Simulation summary

tetragonal ScRhPd2H2 (space group I-4m2, No. 119) by r²SCAN => E_form -0.56 eV per atom
cubic Mg4Rh7P6 (space group Im-3m, No. 229) by r²SCAN => E_form -0.84 eV per atom